| formula | symmetry | case | method | result |
|---|---|---|---|---|
| HgIn4As4Se | R3m | F on Se's site, in the growth that favours it most | r²SCAN+rVV10 with HSE06 band edges | formation energy (charge +1, Fermi level at VBM) 0.60 eV; formation energy (charge 0, Fermi level at VBM) 0.90 eV |
| diamond cubic Si | Fd-3m | Sb on Si's site next to a vacancy of Si | DFT-HSE06 | binding energy of the complex (> 0 is attractive) for (Sb_Si-V_Si)⁺ formed from Sb_Si⁺ + V_Si⁰ 0.91 eV; binding energy of the complex (> 0 is attractive) for (Sb_Si-V_Si)⁰ formed from Sb_Si⁺ + V_Si⁻ 1.43 eV |